Calculated properties

| crystal | space group | system | functional | remark | result | expt. |
|---|---|---|---|---|---|---|
| alpha-quartz silicon(IV) oxide | P3221 | vacancy–Zr complex (VO–ZrSi), net charge +2 e | r²SCAN | such values missed their lab check; an unsure alignment | O 1s E_B(defective) − E_B(pristine) in the initial-state picture for an atom 4.7 Å from the defect centre 3.83 eV; O 1s E_B(defective) − E_B(pristine) in the initial-state picture for an atom 4.9 Å from the defect centre 2.15 eV; O 1s E_B(defective) − E_B(pristine) in the initial-state picture for an atom 5.0 Å from the defect centre 2.32 eV; initial-state ΔE_B(Si 2p), defective minus perfect crystal, for a single atom 5.8 Å from the defect centre (lower signed value of 2 site types there) 2.10 eV; initial-state Si 2p core-level binding energy shift relative to the pristine crystal for an atom 5.8 Å from the defect center (higher value of 2 inequivalent site types at that distance) 2.20 eV; O 1s E_B(defective) − E_B(pristine) in the initial-state picture for an atom 7.2 Å from the defect centre 1.87 eV | - |
| Co | P63/mmc | (11-28) surface, unreconstructed, vicinal to (0001) | LDA on rescaled PBEsol geometries | not checked against measurements | work function φ 4.81 eV | Co (phase not stated): work function 5 eV (typical literature value) |
| CH2NH2* dissociation to CHNH2* and H* on Mo/Si-terminated t-MoSi2(110) | - | - | rev-vdW-DF2 | not checked against measurements | reaction energy relative to isolated adsorbed species, without coadsorbate interactions 0.19 eV | - |
| Ta2N (tantalum heminitride) | P-31m | W interstitial (W_i) | PBEsol on r2SCAN geometries | not checked against measurements; a lower, disordered structure isn't counted; it pushes an atom of N off its site | dissolution energy of W, referenced to bulk W 9.00 eV | - |
| amorphous In-Zn oxide (In:Zn = 1:1) | - | O atom (bonded to 2 In and 2 Zn at 2.09 to 2.13 Å), defect-free, quenched sample 3 | r²SCAN | such values missed their lab check; a learned potential made the glass | ¹⁷O quadrupolar coupling constant C_Q 3.22 MHz; quadrupole asymmetry parameter η 0.56 | - |
| S substituting for Al at the Σ7 (321)[-111] symmetric tilt grain boundary in CsCl-type NiAl | - | substituting for Al on the boundary plane, one solute atom per 0.92 nm² | r²SCAN | not checked against measurements; the solute relaxes over 1 Å off that site | segregation energy from substitutional solution in the NiAl bulk (negative when the solute is bound) -0.89 eV | - |
| bare Ru(0001) slab | - | reaction C5H7O2* + NH3 → Hacac + NH2* at a full inhibitor layer of acetylacetone (enol) (bound by Hacac → C5H7O2* + ½ H2; 2.5 per nm²), 1.57 nm² supercell, gas pressure 10 Pa | transition-state theory on r2SCAN+rVV10 | this method missed its lab check on layers' densities and losses | Arrhenius-form activation energy for release of the gaseous product from the surface at 250 °C 1.22 eV; log10 A (s⁻¹) for desorption of the gaseous product at 250 °C 19.9; log10 of the first-order rate constant for desorption of the gaseous product in s⁻¹ at 250 °C 8.2 | - |
| CF2C(O)CHC(CF3)O adsorbate on Cu(111) | - | - | rev-vdW-DF2 | this method missed its lab check | formation energy (gas-phase reference states: H2O, CH4, HF, H2) 9.69 eV | - |
| alpha-Al2O3 | R-3c | interstitial Au, net spin 0 μB at charge +1 and 1 μB at charge 0, in a metastable form at charge 0 | r²SCAN | one charge is never the lowest (negative U); it has rearranged away from the named sites; such energies were too low in their lab check | E_opt (vertical), electron photoionization to the conduction band from charge 0 2.86 eV; vertical photoluminescence energy for hole capture at charge 0 4.29 eV | - |
| decomposition of surface-bound BH2OC(CH3)(CHC(CH3)(O)) to adsorbed acetylacetonate and adsorbed BH2 on rhodium (111) | - | acac: acetylacetonate | optB88-vdW//rev-vdW-DF2 | the same calculation in rev-vdW-DF2 missed its lab check | transition-state energy relative to the adsorbed reactant 0.51 eV; transition-state level on the energy profile, with the gas-phase reactant as zero -1.11 eV | - |
| β-Si3N4 | P63/m | C on Si's site next to interstitial H, charge +1, C1 symmetry, atom: the defect's H, with 1 N as neighbours | r²SCAN | - | on-site force constant along the stiffest axis (all other atoms fixed) 45.4 eV/Å²; self-force constant along the middle principal axis with the rest of the lattice frozen 4.67 eV/Å²; smallest eigenvalue of the on-site force-constant matrix with all other atoms held fixed 0.87 eV/Å²; harmonic zero-point energy difference (H minus D) 89 meV | - |
| PH3 over Mo(110) half covered by a (2×1) O adlayer in threefold hollows | - | adsorbed without dissociation, 0.89/nm² | vdW-DF2 | not checked against measurements | E_ads (negative for stable adsorption) -0.70 eV | - |
| Si2N2O (disilicon dinitride oxide) | Cmc21 | H–O complex (H_i–O_N), lowest-energy structure taken separately for each charge | DD-r2SCAN | not checked against measurements | relaxation volume in charge state 0 4.1 Å^3; rate of change of formation energy with (001) in-plane biaxial tensile strain at charge 0 -103 meV/%; dE_f/dε (uniaxial stress ∥ [100], tensile ε > 0, q = 0) -3 meV/% | - |
| the reaction TiBr* → Ti* + Br* on Si-terminated C54-TiSi2(111) | - | - | optB88-vdW//rev-vdW-DF2 | the same calculation in rev-vdW-DF2 missed its lab check; the top lies below the separated reactants or products | transition-state energy relative to the adsorbed reactant 0.99 eV | - |
| the reaction AlH2Cl* → AlH2* + Cl* on W(110) | - | - | rev-vdW-DF2 | this method missed its lab check; the barrier may be far too high, as the path may not begin at the reactant's lowest pose | transition-state energy relative to the adsorbed reactant 0.65 eV; transition-state level on the energy profile, with the gas-phase reactant as zero -2.73 eV | - |
| reaction Ir(CH2CHCH2)3(g) + 51/4 O2(g) → Ir(s) + 9 CO2(g) + 15/2 H2O(g) | - | - | RPBE//rev-vdW-DF2 | this method missed its lab check, putting depositions too far uphill | electronic contribution to the reaction energy -53.78 eV; Gibbs free energy change at 200 °C for gaseous reactants and products each at 1 bar -55.03 eV; Gibbs free energy change at 300 °C for gaseous reactants and products each at 1 bar -55.37 eV; Gibbs free energy change at 400 °C for gaseous reactants and products each at 1 bar -55.71 eV | - |
| a-InGaZnO (In:Ga:Zn = 10:1:1) | - | 6 Ga atoms, defect-free quenched configuration #1 | r²SCAN | such values missed their lab check; a learned potential made the glass | all-site mean magnitude of C_Q (eQV_zz/h) for ⁷¹Ga 17.0 MHz; mean abs(C_Q) of ⁷¹Ga (5 sites, Ga–O CN = 4) 16.0 MHz | - |
| bare Si(001)-2×1 surface | - | reaction Ga (adatom) + Si (top layer) → Ga (top layer) + Si (adatom) (an adatom's exchange into the top layer), 2.36 nm² surface cell | transition-state theory on r2SCAN+rVV10 | not checked against measurements; a bare dimer is flat rather than buckled in some state | log10(k/s⁻¹) at 400 °C 2.8; log10(k/s⁻¹) at 600 °C 5.1; log10(k/s⁻¹) at 800 °C 6.5; log10(k/s⁻¹) at 1000 °C 7.5 | - |
| Sc3Cu4Ge4 | Immm | structure optimized with r2SCAN, axes chosen so that c > b > a | LAK | - | ballistic conductance per unit area across the (111) plane 0.289 ×10¹⁵ S/m² | - |
| Si(001) with an overlayer of SiO2 (model 2) | - | interstitial H (charge -1; 2.5 Å into the Si from the interface; nearest its centre are H at 0.0 Å, Si at 1.6 Å and O at 2.3 Å) in a stack | PBEsol on HSE06 geometries | atoms' shifts narrowly missed their lab check; one small model of the interface | defect-induced initial-state Si 2p CLS of a single atom at 3.9 Å from the centre of the defect -0.31 eV; change in Si 2p binding energy on introducing the defect (initial-state model, single atom, lower in value of 2 kinds of site 4.0 Å from the defect centre) -0.47 eV; initial-state Si 2p core-level shift (CLS) in binding energy due to the defect for a single atom at 4.0 Å from its centre (higher in value of 2 inequivalent sites there) -0.28 eV; defect-induced initial-state O 1s CLS of a single atom at 4.0 Å from the centre of the defect -0.26 eV | - |
| amorphous In-Ga oxide (In:Ga = 3:1) | - | O atom (neighbours Ga at 1.82 Å (which has 4 O), In at 2.05 Å (5 O), In at 2.22 Å (7 O); 2.52 Å from the defect) at an O vacancy holding two H (charge 0; as two H on metals; the missing O was bonded to 1 In and 2 Ga; nearest metals Ga at 1.8 Å, In at 2.2 Å, Ga at 2.5 Å, Ga at 2.9 Å and Ga at 3.5 Å) | LAK on r2SCAN geometries | such values missed their lab check; a learned potential made the glass | ¹⁷O quadrupolar coupling constant C_Q 5.46 MHz; quadrupole asymmetry parameter η 0.17 | - |
| wurtzite-structure ZnO with 4.17% of its cation sites occupied by Be | - | zero external stress, random alloy modelled by one Zn46Be2O48 SQS | DFT-LDA | the same calculation in r2SCAN+rVV10 missed its lab check | optical dielectric constant normal to the c-axis 4.84; electronic dielectric constant along [0001] 4.92 | - |
| gaseous Si(OMe)3(O2CH) | - | name: (formato)trimethoxysilane | PBE0-D3(BJ)//ωB97X-D3(BJ) | not checked against measurements | first vertical ionization energy 10.08 eV; first adiabatic ionization energy 9.41 eV | - |
| amorphous In-Ga-Zn oxide (In:Ga:Zn = 3:1:1) | - | O atom (of those within 4 Å) whose 1s level changes most at an O vacancy (charge 0) | r2SCAN with a full core hole | such values missed their lab check; a learned potential made the glass; some sites may ionize in a larger cell; some sites include a lasting rearrangement of the glass | spectral center of mass of the oxygen K-edge XAS within 528–548 eV, after 1 eV broadening and alignment to the measured ZnO peak, mean over 16 sites 538.42 eV; center of gravity of the O K-edge absorption spectrum between 528 and 548 eV (broadened by 1 eV, calibrated against the measured peak of ZnO, lowest of 16 sites) 538.00 eV; O K-edge NEXAFS centroid position over 528–548 eV, highest among 16 sites, after broadening by 1 eV and aligning to the peak measured for ZnO 538.71 eV; 1σ spread of the O K-edge absorption centroid over 16 sites 0.22 eV; O K-edge XAS centroid (528–548 eV, 1 eV broadening, calibrated to the measured ZnO peak, averaged over the 3 O sites bonded to 3 In) 538.45 eV; centre of gravity of the oxygen K-edge absorption spectrum in the range 528–548 eV (broadened by 1 eV, calibrated to the experimental ZnO peak), mean for the 3 sites with 3 In and 1 Ga nearest neighbours 538.16 eV | - |